Simulation summary

compound, space group, method, result
Y₆Se₅, C2/m, r2SCAN+rVV10, nearest-neighbour Y–Se distance 2.84 Å
Ir₂RhNi₂, C2/m, DFT (r2SCAN), first-neighbor distance r(Ir–Ir) 2.56 Å; nearest-neighbour Ni–Ir distance 2.58 Å; nearest-neighbour Ni–Rh distance 2.61 Å
PuAgLi₂Cl₈, P1̄, r2SCAN+rVV10, nearest-neighbour Li–Cl distance 2.45 Å; nearest-neighbour Ag–Cl distance 2.47 Å; nearest-neighbour Pu–Cl distance 2.57 Å
UZrPN2, P3m1, DFT (r2SCAN), nearest-neighbour U–N distance 2.17 Å; nearest-neighbour Zr–N distance 2.21 Å; nearest-neighbour Zr–P distance 2.82 Å